Calculated properties

| Formula | Space group | System | Theory | Remark | Result |
|---|---|---|---|---|---|
| LuNiSi2 | Cmcm | at the r2SCAN equilibrium geometry, lattice constants ordered a < c < b | DFT-r2SCAN | - | a-axis ρ₀λ figure of merit in the constant-mean-free-path approximation 13.1 ×10⁻¹⁶ Ω m²; (ρ₀λ)_b, constant mean free path 19.5 ×10⁻¹⁶ Ω m²; (ρ₀λ)_c, constant mean free path 12.0 ×10⁻¹⁶ Ω m²; constant-mean-free-path ρλ (harmonic mean over the three principal axes) 14.2 ×10⁻¹⁶ Ω m² |
| antiperovskite Y3InC | - | r²SCAN geometry | DFT-PBEsol | its Fermi surface is small, so slight doping could change this greatly | ρλ at constant λ 291 ×10⁻¹⁶ Ω m² |
| Mg3Ru2 | P4132 | r²SCAN geometry | DFT-HSE06 | - | ρλ at constant λ 32.0 ×10⁻¹⁶ Ω m² |
| B2 IrAl | - | r²SCAN geometry | r2SCAN+SOC | - | ρλ at constant λ 25.4 ×10⁻¹⁶ Ω m² |
| LuNiC2 | Amm2 | r2SCAN structure, axes a < b < c | DFT-PBEsol | the lattice has imaginary phonons at 295 K in one or more functionals | a-axis ρ₀λ figure of merit in the constant-mean-free-path approximation 10.1 ×10⁻¹⁶ Ω m²; (ρ₀λ)_b, constant mean free path 36.6 ×10⁻¹⁶ Ω m²; (ρ₀λ)_c, constant mean free path 55.5 ×10⁻¹⁶ Ω m²; constant-mean-free-path ρλ (harmonic mean over the three principal axes) 20.7 ×10⁻¹⁶ Ω m² |
| Ti2AlC MAX phase | - | - | DFT-PBEsol | not checked against measurements | a-axis ρ₀λ figure of merit in the constant-mean-free-path approximation 12.4 ×10⁻¹⁶ Ω m²; (ρ₀λ)_c, constant mean free path 54.9 ×10⁻¹⁶ Ω m²; (ρ₀λ)_avg, average over transport directions, constant mean free path 16.8 ×10⁻¹⁶ Ω m² |
| HfI3 (hafnium(III) iodide) | P63/mcm | r²SCAN geometry | DFT-PBEsol | without dispersion, so weakly bound layers or chains may lie too far apart | a-axis ρ₀λ figure of merit in the constant-mean-free-path approximation 100 ×10⁻¹⁶ Ω m²; (ρ₀λ)_c, constant mean free path 27.5 ×10⁻¹⁶ Ω m²; constant-mean-free-path ρλ (harmonic mean over the three principal axes) 53.2 ×10⁻¹⁶ Ω m² |
| hcp Pb | P63/mmc | r2SCAN structure | DFT-r2SCAN | - | a-axis ρ₀λ figure of merit in the constant-mean-free-path approximation 9.02 ×10⁻¹⁶ Ω m²; (ρ₀λ)_c, constant mean free path 7.81 ×10⁻¹⁶ Ω m²; constant-mean-free-path ρλ (harmonic mean over the three principal axes) 8.58 ×10⁻¹⁶ Ω m² |
| YAu3 | Pmmn | at the r2SCAN equilibrium geometry, lattice constants ordered a < c < b | DFT-r2SCAN | - | a-axis ρ₀λ figure of merit in the constant-mean-free-path approximation 16.9 ×10⁻¹⁶ Ω m²; (ρ₀λ)_b, constant mean free path 14.3 ×10⁻¹⁶ Ω m²; (ρ₀λ)_c, constant mean free path 19.8 ×10⁻¹⁶ Ω m²; constant-mean-free-path ρλ (harmonic mean over the three principal axes) 16.7 ×10⁻¹⁶ Ω m² |
| ScAu2 | I4/mmm | r²SCAN geometry | LAK | - | a-axis ρ₀λ figure of merit in the constant-mean-free-path approximation 15.9 ×10⁻¹⁶ Ω m²; (ρ₀λ)_c, constant mean free path 16.4 ×10⁻¹⁶ Ω m²; constant-mean-free-path ρλ (harmonic mean over the three principal axes) 16.1 ×10⁻¹⁶ Ω m² |
| CuAl2-type AgIn2 | - | - | DFT-HSE06 | not checked against measurements | a-axis ρ₀λ figure of merit in the constant-mean-free-path approximation 9.43 ×10⁻¹⁶ Ω m²; (ρ₀λ)_c, constant mean free path 9.44 ×10⁻¹⁶ Ω m²; (ρ₀λ)_avg, average over transport directions, constant mean free path 9.43 ×10⁻¹⁶ Ω m² |
| BaRu2P2 | I4/mmm | r²SCAN geometry | DFT-PBEsol | - | a-axis ρ₀λ figure of merit in the constant-mean-free-path approximation 20.8 ×10⁻¹⁶ Ω m²; (ρ₀λ)_c, constant mean free path 31.4 ×10⁻¹⁶ Ω m²; constant-mean-free-path ρλ (harmonic mean over the three principal axes) 23.5 ×10⁻¹⁶ Ω m² |
| tetragonal Mo2B | I4/mcm | r2SCAN structure | LAK | the lattice has imaginary phonons at 295 K in one or more functionals | a-axis ρ₀λ figure of merit in the constant-mean-free-path approximation 8.77 ×10⁻¹⁶ Ω m²; (ρ₀λ)_c, constant mean free path 7.10 ×10⁻¹⁶ Ω m²; constant-mean-free-path ρλ (harmonic mean over the three principal axes) 8.13 ×10⁻¹⁶ Ω m² |
| La3Pt2 | R-3 | r²SCAN geometry | DFT-r2SCAN | - | a-axis ρ₀λ figure of merit in the constant-mean-free-path approximation 27.7 ×10⁻¹⁶ Ω m²; (ρ₀λ)_c, constant mean free path 26.0 ×10⁻¹⁶ Ω m²; constant-mean-free-path ρλ (harmonic mean over the three principal axes) 27.1 ×10⁻¹⁶ Ω m² |
| La3Pd4Zn4 | Immm | r2SCAN structure, axes a < b < c | r2SCAN+SOC | - | a-axis ρ₀λ figure of merit in the constant-mean-free-path approximation 13.0 ×10⁻¹⁶ Ω m²; (ρ₀λ)_b, constant mean free path 19.8 ×10⁻¹⁶ Ω m²; (ρ₀λ)_c, constant mean free path 26.2 ×10⁻¹⁶ Ω m²; constant-mean-free-path ρλ (harmonic mean over the three principal axes) 18.1 ×10⁻¹⁶ Ω m² |
| LiZrSe2 | P-3m1 | r2SCAN structure | DFT-HSE06 | the lattice has imaginary phonons at 295 K in one or more functionals | a-axis ρ₀λ figure of merit in the constant-mean-free-path approximation 12.7 ×10⁻¹⁶ Ω m²; (ρ₀λ)_c, constant mean free path 111 ×10⁻¹⁶ Ω m²; constant-mean-free-path ρλ (harmonic mean over the three principal axes) 18.0 ×10⁻¹⁶ Ω m² |
| CaNiGeH | P4/nmm | r²SCAN geometry | DFT-HSE06 | - | a-axis ρ₀λ figure of merit in the constant-mean-free-path approximation 10.9 ×10⁻¹⁶ Ω m²; (ρ₀λ)_c, constant mean free path 213 ×10⁻¹⁶ Ω m²; constant-mean-free-path ρλ (harmonic mean over the three principal axes) 15.9 ×10⁻¹⁶ Ω m² |
| YCuSb2 | P4/nmm | r²SCAN geometry | r2SCAN+SOC | - | a-axis ρ₀λ figure of merit in the constant-mean-free-path approximation 15.3 ×10⁻¹⁶ Ω m²; (ρ₀λ)_c, constant mean free path 61.0 ×10⁻¹⁶ Ω m²; constant-mean-free-path ρλ (harmonic mean over the three principal axes) 20.4 ×10⁻¹⁶ Ω m² |
| WRh3 | P63/mmc | - | DFT-PBEsol | not checked against measurements | a-axis ρ₀λ figure of merit in the constant-mean-free-path approximation 11.2 ×10⁻¹⁶ Ω m²; (ρ₀λ)_c, constant mean free path 8.10 ×10⁻¹⁶ Ω m²; (ρ₀λ)_avg, average over transport directions, constant mean free path 9.94 ×10⁻¹⁶ Ω m² |
| Sc3OsC4 | Immm | r2SCAN-relaxed structure, a < b < c | LAK | - | a-axis ρ₀λ figure of merit in the constant-mean-free-path approximation 29.8 ×10⁻¹⁶ Ω m²; (ρ₀λ)_b, constant mean free path 8.72 ×10⁻¹⁶ Ω m²; (ρ₀λ)_c, constant mean free path 68.5 ×10⁻¹⁶ Ω m²; constant-mean-free-path ρλ (harmonic mean over the three principal axes) 18.4 ×10⁻¹⁶ Ω m² |
| CuPtAsS2 | Cmc21 | at the r2SCAN equilibrium geometry, lattice constants ordered a < c < b | DFT-r2SCAN | its Fermi surface is small, so slight doping could change this greatly; it has a gap, or nearly one, in some functional, so may be no metal | a-axis ρ₀λ figure of merit in the constant-mean-free-path approximation 322 ×10⁻¹⁶ Ω m²; (ρ₀λ)_b, constant mean free path 515 ×10⁻¹⁶ Ω m²; (ρ₀λ)_c, constant mean free path 416 ×10⁻¹⁶ Ω m²; constant-mean-free-path ρλ (harmonic mean over the three principal axes) 403 ×10⁻¹⁶ Ω m² |
| La3Pd5Si | Imma | r2SCAN structure, axes a < c < b | r2SCAN+SOC | - | a-axis ρ₀λ figure of merit in the constant-mean-free-path approximation 26.2 ×10⁻¹⁶ Ω m²; (ρ₀λ)_b, constant mean free path 34.6 ×10⁻¹⁶ Ω m²; (ρ₀λ)_c, constant mean free path 35.0 ×10⁻¹⁶ Ω m²; constant-mean-free-path ρλ (harmonic mean over the three principal axes) 31.3 ×10⁻¹⁶ Ω m² |
| arsenopyrite-type cobalt diantimonide | - | DFT-r2SCAN optimised structure, b0 < a0 < c0 | DFT-PBEsol | - | constant-mean-free-path ρλ (harmonic mean over the three principal axes) 94.0 ×10⁻¹⁶ Ω m² |
| BaPdSn3 | I4mm | r²SCAN geometry | DFT-r2SCAN | - | a-axis ρ₀λ figure of merit in the constant-mean-free-path approximation 17.8 ×10⁻¹⁶ Ω m²; (ρ₀λ)_c, constant mean free path 25.8 ×10⁻¹⁶ Ω m²; constant-mean-free-path ρλ (harmonic mean over the three principal axes) 19.8 ×10⁻¹⁶ Ω m² |